At the r²SCAN level, Cu2Cd4ZnInS8 (space group P-42m) shows a heat of formation of -0.7 eV/atom.